First-principles data

Na2S(111) with a Mg(0001) overlayer / r2SCAN+rVV10 with HSE06 band edges (remark: this method failed a lab check: a barrier's change between two metals on one substrate) / electron barrier height 1.37 eV / hole barrier height 2.21 eV